First-principles data

Calculations on Ti4WIr3 (I4/mmm) with DFT-r2SCAN yield an average Ti Bader charge of 1.48 e, an average W Bader charge of -0.76 e and an average Ir Bader charge of -1.72 e.
Calculations on CuSi (No. 71) with DFT-r2SCAN yield an average Cu Bader charge of -0.08 e and an average Si Bader charge of 0.08 e.
Calculations on Ca6Mg5Ga (Immm) with DFT-r2SCAN yield an average Ca Bader charge of 1.22 e, an average Mg Bader charge of -1.03 e and an average Ga Bader charge of -2.14 e.
Calculations on KNi2Te3 (No. 164) with r2SCAN+rVV10 yield an average K Bader charge of 0.79 e, an average Ni Bader charge of 0.04 e and an average Te Bader charge of -0.29 e.
Calculations on (H3O)2SnF6·2H2O (P21/c) with r2SCAN+rVV10 yield an average Sn Bader charge of 2.83 e, an average O Bader charge of -1.24 e, an average H Bader charge of 0.67 e and an average F Bader charge of -0.76 e.
Calculations on Mn2SnF8 (No. 12) with r2SCAN+U yield an average Mn Bader charge of 1.69 e, an average Sn Bader charge of 2.86 e and an average F Bader charge of -0.78 e.
With r2SCAN+rVV10, we obtain for C6H12O4·H2O (No. 5) an average C Bader charge of 0.34 e, an average H Bader charge of 0.29 e and an average O Bader charge of -1.22 e.
Calculations on Bi2O3(SeO4) (No. 1) with DFT-r2SCAN yield an average Bi Bader charge of 2.20 e, an average Se Bader charge of 2.94 e and an average O Bader charge of -1.05 e.
With DFT-r2SCAN, we obtain for VCo15Ni4 (No. 123) an average V Bader charge of 1.05 e, an average Co Bader charge of -0.01 e and an average Ni Bader charge of -0.22 e.
With DFT-r2SCAN, we obtain for Rb2PbO3 (No. 36) an average Rb Bader charge of 0.85 e, an average Pb Bader charge of 1.92 e and an average O Bader charge of -1.20 e.
With r2SCAN+rVV10, we obtain for C12H36AlCl3O6S6 (No. 148) an average Al Bader charge of 2.61 e, an average H Bader charge of 0.11 e, an average C Bader charge of -0.23 e, an average O Bader charge of -1.41 e, an average S Bader charge of 1.21 e and an average Cl Bader charge of -0.81 e.
With r2SCAN+U, we obtain for Gd3MoO7 (No. 62) an average Gd Bader charge of 2.17 e, an average Mo Bader charge of 2.65 e and an average O Bader charge of -1.31 e.
With DFT-r2SCAN, we obtain for CaAg6Ga6 (Immm) an average Ca Bader charge of 1.41 e, an average Ag Bader charge of -0.24 e and an average Ga Bader charge of 0.00 e.
With DFT-r2SCAN, we obtain for La2RhAl (No. 38) an average La Bader charge of 1.10 e, an average Rh Bader charge of -2.06 e and an average Al Bader charge of -0.14 e.
With DFT-r2SCAN, we obtain for Mg4Pd15Sn (No. 123) an average Mg Bader charge of 1.62 e, an average Pd Bader charge of -0.49 e and an average Sn Bader charge of 0.90 e.
Calculations on Mg2Pd5Pt4 (No. 2) with DFT-r2SCAN yield an average Mg Bader charge of 1.63 e, an average Pd Bader charge of -0.24 e and an average Pt Bader charge of -0.51 e.
Calculations on 1T-HfS2 (P-3m1) with r2SCAN+rVV10 yield an average Hf Bader charge of 2.24 e and an average S Bader charge of -1.12 e.
With DFT-r2SCAN, we obtain for Y5IrS4 (No. 139) an average Y Bader charge of 1.76 e, an average Ir Bader charge of -2.20 e and an average S Bader charge of -1.65 e.
With DFT-r2SCAN, we obtain for FeCo6Ni (No. 38) an average Fe Bader charge of 0.32 e, an average Co Bader charge of -0.01 e and an average Ni Bader charge of -0.25 e.
With r2SCAN+U, we obtain for Co5AlO8 (No. 166) an average Co Bader charge of 1.46 e, an average Al Bader charge of 2.58 e and an average O Bader charge of -1.23 e.
Calculations on K2LaP2S7 (No. 14) with r2SCAN+rVV10 yield an average K Bader charge of 0.85 e, an average La Bader charge of 1.96 e, an average P Bader charge of 1.52 e and an average S Bader charge of -0.96 e.
With r2SCAN+rVV10, we obtain for AuInSb2 (No. 10) an average Au Bader charge of -0.67 e, an average In Bader charge of 0.51 e and an average Sb Bader charge of 0.08 e.
Calculations on Ni3O4 (No. 12) with r2SCAN+U yield an average Ni Bader charge of 1.41 e and an average O Bader charge of -1.06 e.
Calculations on PrRh3B (Pm-3m) with DFT-r2SCAN yield an average Pr Bader charge of 1.58 e, an average Rh Bader charge of -0.49 e and an average B Bader charge of -0.12 e.